DFT results

one copper atom on an unsupported, defect-free monolayer of GaS was studied in RPBE on r2SCAN+rVV10 geometries (remark: the same calculation in r2SCAN+rVV10 missed its lab check), where its binding energy at the most stable site, relative to the free atom (positive = bound) equals 0.44 eV.

The aluminum–oxygen pair, where aluminum replaces silicon and oxygen is displaced from the center of a vacant nickel site, in NiSi [Pnma, orthorhombic] (MnP-type, 96-site supercell, pair separation 3.64 Å, lattice-site separation 4.09 Å, no common host neighbors, O coordinated by 3 Si) was studied in PBEsol on rescaled r2SCAN geometries (remark: not checked against measurements; may include binding to the vacancy beside O), where its binding energy (positive for attraction) equals 0.006 eV.

Within RPBE on r2SCAN+rVV10 geometries, one Ag atom on substrate-free monolayer 1H-WSe2 with an isolated O_Se point defect in the top Se sublayer (remark: the same calculation in r2SCAN+rVV10 missed its lab check) is found to have a binding energy at the most stable site, relative to the free atom (positive = bound) of -0.01 eV, an energy at the penetration transition state, referenced to the free atom of 5.09 eV, a most favourable site energy, adatom on the perfect sheet taken as zero of 0.08 eV and an energy of the penetration transition state referenced to the adatom on the pristine sheet of 5.16 eV.

Mg (single atom) / free-standing 1L h-BN with one V_B was studied in RPBE on r2SCAN+rVV10 geometries (remark: the same calculation in r2SCAN+rVV10 missed its lab check), where its binding energy at the most stable site, relative to the free atom (positive = bound) equals 5.56 eV, its energy at the penetration transition state, referenced to the free atom equals -4.28 eV, its most favourable site energy, adatom on the perfect sheet taken as zero equals -5.61 eV and its energy of the penetration transition state referenced to the adatom on the pristine sheet equals -4.34 eV.

Within r2SCAN meta-GGA, the Mn-O pair (Mn on Al's site and interstitial O) in Al [Fm-3m] (108-site supercell) (remark: not checked against measurements; may not be converged with the k-mesh) is found to have a binding energy of the lowest-energy configuration found (positive = attractive) of 0.038 eV.

lone iridium atom on a free-standing one-layer 1H-MoTe2 membrane with one missing Te atom in the top face was studied in RPBE on r2SCAN+rVV10 geometries (remark: the same calculation in r2SCAN+rVV10 missed its lab check), where its binding energy at the most stable site, relative to the free atom (positive = bound) equals 5.61 eV, its energy at the penetration transition state, referenced to the free atom equals -2.68 eV, its most favourable site energy, adatom on the perfect sheet taken as zero equals -2.89 eV and its energy of the penetration transition state referenced to the adatom on the pristine sheet equals 0.04 eV.

Within RPBE on r2SCAN+rVV10 geometries, one Au atom on free-standing monolayer 1T-ZrS2 with one S vacancy in the upper face (remark: the same calculation in r2SCAN+rVV10 missed its lab check) is found to have a binding energy at the most stable site, relative to the free atom (positive = bound) of 2.97 eV, an energy at the penetration transition state, referenced to the free atom of -0.05 eV, a most favourable site energy, adatom on the perfect sheet taken as zero of -2.21 eV and an energy of the penetration transition state referenced to the adatom on the pristine sheet of 0.70 eV.

Within r2SCAN+rVV10, a single Y adatom on freestanding graphene with a trivacancy (V3) (remark: this method missed its lab check) is found to have a binding energy at the most stable site, relative to the free atom (positive = bound) of 7.34 eV, an energy at the penetration transition state, referenced to the free atom of -6.66 eV, a lowest-energy-site energy with respect to bulk yttrium of -3.00 eV, a formation energy of the pass-through transition state, referenced to bulk Y of -2.32 eV, a most favourable site energy, adatom on the perfect sheet taken as zero of -5.59 eV and an energy of the penetration transition state referenced to the adatom on the pristine sheet of -4.91 eV.

Within r2SCAN meta-GGA, the interstitial C-C pair in Ru [P6_3/mmc, hexagonal] (separated by 3.51 Å, 1 host atom adjacent to both, 6 Ru around each C, 96-site supercell) (remark: not checked against measurements; may not be converged with the cell's size) is found to have a binding energy (positive for attraction) of -0.078 eV.

Within r2SCAN+rVV10, single Re atom on freestanding 1T-HfS2 monolayer with two S vacancies at nearest sites on opposite faces (remark: this method missed its lab check; a second code binds it more weakly) is found to have a binding energy at the most stable site, relative to the free atom (positive = bound) of 5.66 eV and an energy at the penetration transition state, referenced to the free atom of -4.28 eV.

Interstitial B paired with interstitial H in Cu [Fm-3m, cubic] (108-site cell, pair separation 2.73 Å, 2 common host neighbours, B with 6 and H with 6 Cu neighbours) was studied in PBEsol on rescaled r2SCAN geometries (remark: not checked against measurements; the lone B has another site of nearly the same energy), where its binding energy (positive for attraction) equals -0.052 eV.

Within r2SCAN+rVV10, an isolated Fe atom on unsupported graphene with a tetravacancy centred on one C site, its three neighbours also missing (remark: this method missed its lab check) is found to have a binding energy at the most stable site, relative to the free atom (positive = bound) of 4.03 eV, a lowest-energy-site energy with respect to bulk iron of 0.86 eV and a most favourable site energy, adatom on the perfect sheet taken as zero of -3.37 eV.